Ag2CrO3 (Pnna)
functional: r²SCAN
largest spin moment on one atom: 2.710 μB